{"formula": "Na₃Cl₂Br", "sg": "P-6m2", "case": "(0001) in-plane biaxial strain of -1.5%", "xc": "PW91", "ΔE vs. the undeformed cell [meV per atom]": 1.866, "average in-plane stress (σxx + σyy)/2 (tensile > 0) [GPa]": -0.831}
{"formula": "Li₂MgPb", "sg": "P6₃/mmc", "case": "(10-10) in-plane biaxial strain of -1.2%", "xc": "SevenNet-0 (machine-learned potential)", "ΔE vs. the undeformed cell [meV per atom]": 0.865, "average in-plane stress (σxx + σyy)/2 (tensile > 0) [GPa]": -0.515}
{"formula": "MnFeCo₃Ni₃", "sg": "P-4m2", "case": "(001) in-plane biaxial strain of +3.6%", "xc": "PET-OMat-S (machine-learned potential)", "ΔE vs. the undeformed cell [meV per atom]": 12.23, "average in-plane stress (σxx + σyy)/2 (tensile > 0) [GPa]": 4.702}
{"formula": "rutile TiO₂", "case": "sheared by +3% between the [100] and [001] axes", "xc": "Buckingham (force field)", "ΔE vs. the undeformed cell [meV per atom]": 3.491, "shear stress [GPa]": 3.679}
{"formula": "InGa₂N₃", "sg": "Cm", "case": "(001) in-plane biaxial strain of -3%", "xc": "PET-OMAD-S (machine-learned potential)", "ΔE vs. the undeformed cell [meV per atom]": 20.27, "average in-plane stress (σxx + σyy)/2 (tensile > 0) [GPa]": -8.900}
{"formula": "BaSrTi₂O₆", "sg": "I4mm", "case": "sheared by +1.5% between the [001] and [100] axes", "xc": "SevenNet-0 (machine-learned potential)", "remark": "doubtful: the reference from which the result counts may be unsound", "ΔE vs. the undeformed cell [meV per atom]": 0.409}
{"formula": "SnGeTe₂", "sg": "R-3m", "case": "(0001) in-plane biaxial strain of -0.8%", "xc": "r²SCAN", "ΔE vs. the undeformed cell [meV per atom]": 1.079, "average in-plane stress (σxx + σyy)/2 (tensile > 0) [GPa]": -0.698}
{"formula": "SiO₂", "sg": "C2/c", "case": "uniaxially strained by -4.5% along [010]", "xc": "Tersoff (force field)", "ΔE vs. the undeformed cell [meV per atom]": 6.597, "σ (uniaxial, tension positive) [GPa]": -2.864}
{"formula": "BaCaTi2O6", "sg": "Fm-3m", "case": "+1.5% biaxial strain in the (111) plane, other dimensions held", "xc": "PBEsol", "ΔE vs. the undeformed cell [meV per atom]": 7.097, "average in-plane stress (σxx + σyy)/2 (tensile > 0) [GPa]": 6.254}
{"formula": "MgI₂", "sg": "R-3m", "case": "(0001) in-plane biaxial strain of -2.4%", "xc": "PBE+D3(BJ)", "ΔE vs. the undeformed cell [meV per atom]": 7.975, "average in-plane stress (σxx + σyy)/2 (tensile > 0) [GPa]": -1.605}
{"formula": "β-CuCl", "case": "uniaxially strained by -2% along [1-100]", "xc": "PW91", "ΔE vs. the undeformed cell [meV per atom]": 0.781, "σ (uniaxial, tension positive) [GPa]": -0.589}
{"formula": "alpha-Ta₅Si₃", "case": "(001) in-plane biaxial strain of -1.6%", "xc": "PET-OMat-S (machine-learned potential)", "ΔE vs. the undeformed cell [meV per atom]": 11.20, "average in-plane stress (σxx + σyy)/2 (tensile > 0) [GPa]": -7.212}
{"formula": "WS₂", "sg": "P6₃/mmc", "case": "(0001) in-plane biaxial strain of -1%", "xc": "GFN1-xTB (tight binding)", "ΔE vs. the undeformed cell [meV per atom]": 2.611, "average in-plane stress (σxx + σyy)/2 (tensile > 0) [GPa]": -2.471}
{"formula": "WSeS", "case": "two-dimensional crystal, uniaxial ε = +1.5% along the shortest lattice translation", "xc": "PET-MAD-S 1.6 (machine-learned potential)", "ΔE vs. the undeformed cell [meV per atom]": 2.618, "uniaxial stress (tension positive) [N/m]": 1.827}
{"formula": "rhombohedral Al₄C₃", "sg": "R-3m", "case": "(11-20) in-plane biaxial strain of +1.5%", "xc": "PBE", "ΔE vs. the undeformed cell [meV per atom]": 5.606, "average in-plane stress (σxx + σyy)/2 (tensile > 0) [GPa]": 5.065}
{"formula": "SnGe₂SiO₈", "sg": "C2/m", "case": "uniaxially strained by +1% along [001]", "xc": "rigid-ion Morse (force field)", "ΔE vs. the undeformed cell [meV per atom]": 0.924, "σ (uniaxial, tension positive) [GPa]": 3.023}